DFT results

Q: What does HSE06 on r2SCAN+rVV10 geometries give for a free-standing (001) film of 4 cation layers cut from non-polar orthorhombic (Pbcn) Hf0.5Zr0.5O2 (indexed on a 5.0 × 5.7 × 5.2 Å cell, Hf and Zr in alternate planes, bare) (remark: not checked against measurements; the k-mesh can miss a band edge)?
A: The ionisation energy (mean of both faces) is 7.62 eV, the electron affinity (mean of both faces) is 2.55 eV and the calculated band gap (counting any surface states) is 5.07 eV.

Q: What does HSE06 on r2SCAN+rVV10 geometries give for an unsupported 6-cation-layer (011) slab cleaved from ferroelectric o-ZrO2 (Pca21) (polar along c, each face carrying 3 H2O per 38 Å² cell, with 1 H⁺ fewer on the positive face and 1 more on the negative face) (remark: not checked against measurements; sensitive to the arrangement of H; the k-mesh can miss a band edge)?
A: The ionisation energy (polarization's positive face) is 7.25 eV, the ionisation energy (polarization's negative face) is 6.88 eV, the electron affinity (polarization's positive face) is 1.64 eV, the electron affinity (polarization's negative face) is 1.27 eV and the calculated band gap (counting any surface states) is 5.61 eV.

Task: estimate the one-shot HSE06 on r2SCAN+rVV10 orbitals and geometries result for a freestanding polar orthorhombic (Pmn2_1) HfO2 (011) slab with 8 cation layers (orientation given for a 3.4 × 5.1 × 3.8 Å bulk cell, uncapped, face labels follow the film's initial, as-cut polarization) (remark: not checked against measurements; the film left that phase as it relaxed, and what it became depends on the search; the phase may yet survive in DFT; a lower form may have been missed; the k-mesh can miss a band edge).
Answer: ionisation energy (polarization's positive face) 7.54 eV, ionisation energy (polarization's negative face) 7.54 eV, electron affinity (polarization's positive face) 2.13 eV, electron affinity (polarization's negative face) 2.13 eV and calculated band gap (counting any surface states) 5.41 eV

Task: estimate the r2SCAN+rVV10 result for a suspended 4-cation-layer-thick TiO2 membrane cut parallel to the (101) plane of anatase (I41/amd) ((2×1) surface cell, 2 × (O → NH) substitution per face per 39 Å²) (remark: not checked against measurements; sensitive to the arrangement of H; the k-mesh can miss a band edge).
Answer: ionisation energy (mean of both faces) 6.23 eV, electron affinity (mean of both faces) 3.79 eV and calculated band gap (counting any surface states) 2.44 eV